First-principles data

Crystal	Symmetry	Theory	Result
sodium uranium sulfide (NaUS3)	P21/m, monoclinic	r2SCAN+rVV10 shifted to the HSE06 gap	n(0) 2.36; ε∞ 5.57; 589 nm refractive index 2.59; long-wavelength Δn 0.328; birefringence at a wavelength of 589 nm 0.434; direct-transition absorption onset at α = 1 × 10⁴ cm⁻¹ 2.53 eV
lithium hafnium oxide (Li8HfO6)	R-3, rhombohedral	r2SCAN shifted to the HSE06 gap	n(0) 1.74; ε∞ 3.03; 589 nm refractive index 1.76; long-wavelength Δn 0.026; birefringence at a wavelength of 589 nm 0.028; Abbe's number 52
NaWF5	C2/c	r2SCAN+U shifted to the HSE06 gap	n(0) 1.50; ε∞ 2.24; 589 nm refractive index 1.51; long-wavelength Δn 0.053; birefringence at a wavelength of 589 nm 0.055; direct-transition absorption onset at α = 1 × 10⁴ cm⁻¹ 3.63 eV
KCuHfSeS2	Cmcm, orthorhombic	r2SCAN shifted to the HSE06 gap	n(0) 2.60; ε∞ 6.74; 589 nm refractive index 2.87; long-wavelength Δn 0.456; birefringence at a wavelength of 589 nm 0.701; direct-transition absorption onset at α = 1 × 10⁴ cm⁻¹ 1.37 eV
C4H6MnO5	Pna21, orthorhombic	r2SCAN+U+rVV10 shifted to the HSE06 gap	n(0) 1.58; ε∞ 2.51; 589 nm refractive index 1.60; long-wavelength Δn 0.039; birefringence at a wavelength of 589 nm 0.040; Abbe's number 54
Rb3B6O10Cl	R3m	r2SCAN shifted to the HSE06 gap	n(0) 1.58; ε∞ 2.49; 589 nm refractive index 1.59; long-wavelength Δn 0.037; birefringence at a wavelength of 589 nm 0.038; Abbe's number 72
MnHfSnO6	P42nm	r2SCAN+U shifted to the HSE06 gap	n(0) 2.23; ε∞ 4.96; 589 nm refractive index 2.32; long-wavelength Δn 0.112; birefringence at a wavelength of 589 nm 0.113; Abbe's number 17
LaTbNBr3	C2/m, monoclinic	r2SCAN+rVV10 shifted to the HSE06 gap	n(0) 2.07; ε∞ 4.30; 589 nm refractive index 2.14; long-wavelength Δn 0.064; birefringence at a wavelength of 589 nm 0.080; Abbe's number 21